First-principles data

At the HSE06 level, trigonal As1 Ga3 Sb2 (P3m1, no. 156) (constrained to the Al3AsSb2 lattice) shows a density of states within about 0.2 eV of the Fermi level of 0.013 states/eV per atom.
At the r2SCAN+SOC level, tetragonal Ga6 La1 Si1 (P4/mmm, no. 123) (remark: doubtful) shows a density of states within about 0.2 eV of the Fermi level of 0.352 states/eV per atom.
According to HSE06, BaIr2Ru (R3m) (on the lattice of BaIr2Ni) has a density of states within about 0.2 eV of the Fermi level of 0.915 states/eV per atom and a mean Fermi velocity of 3.393 10⁵ m/s.
At the PBEsol level, TaAlB (Cmcm) (on the lattice of MoAlB) shows a density of states within about 0.2 eV of the Fermi level of 0.344 states/eV per atom, a Drude plasma energy (mean over directions) of 5.154 eV and a resistivity times mean free path, ρλ (mean over directions) of 11.77 10⁻¹⁶ Ω m².
At the LDA level, tetragonal Rh1 Si2 V5 (P-4m2, no. 115) (constrained to the V5RhGa2 lattice) shows a density of states within about 0.2 eV of the Fermi level of 0.748 states/eV per atom.
According to LDA (VWN), hexagonal La1 P1 Pt1 (P6_3/mmc, no. 194) (constrained to the LaPtAs lattice) has a density of states within about 0.2 eV of the Fermi level of 0.308 states/eV per atom.
At the PBEsol level, orthorhombic Cu2 Pb1 Te3 (Imm2, no. 44) (constrained to the Cu2SnTe3 lattice) shows a density of states within about 0.2 eV of the Fermi level of 0.503 states/eV per atom.
At the rev-vdW-DF2 level, tetragonal Si1 Ti1 Zr1 (I4/mmm, no. 139) shows a density of states within about 0.2 eV of the Fermi level of 0.906 states/eV per atom.
At the LAK level, trigonal C1 Si1 Sn1 Zr1 (P3m1, no. 156) shows a density of states within about 0.2 eV of the Fermi level of 0.480 states/eV per atom and a mean Fermi velocity of 3.104 10⁵ m/s.
According to PBEsol, hexagonal Al3 Ru3 W2 (P-6m2, no. 187) (remark: doubtful) has a density of states within about 0.2 eV of the Fermi level of 0.645 states/eV per atom.
At the LDA level, tetragonal Cu2 Nb1 Ni1 (P4mm, no. 99) (constrained to the MoNiCu2 lattice) shows a density of states within about 0.2 eV of the Fermi level of 0.605 states/eV per atom and a mean Fermi velocity of 4.430 10⁵ m/s.
At the WC level, tetragonal Cu1 Ni1 P1 (P4/nmm, no. 129) shows a density of states within about 0.2 eV of the Fermi level of 0.641 states/eV per atom.
At the HSE06 level, rhombohedral As1 Cd1 Ga1 Te1 (R3m, no. 160) shows a density of states within about 0.2 eV of the Fermi level of 0.015 states/eV per atom.
According to SOGGA, cubic Co4 Nb1 Rh1 (F-43m, no. 216) has a density of states within about 0.2 eV of the Fermi level of 1.596 states/eV per atom, a spin polarisation near the Fermi level of -62.21 % and a largest spin moment on one atom of 1.347 μB.
At the LDA level, Zr4InGa (C2/m) shows a density of states within about 0.2 eV of the Fermi level of 0.787 states/eV per atom.
At the TM level, tetragonal Ag1 Au1 In1 Pd1 (I-4m2, no. 119) ((100) in-plane biaxial strain of -3.6%) shows a density of states within about 0.2 eV of the Fermi level of 0.356 states/eV per atom, a mean Fermi velocity of 9.797 10⁵ m/s, an energy relative to the unstrained cell of 19.97 meV/atom and a mean in-plane stress, positive in tension of -6.221 GPa.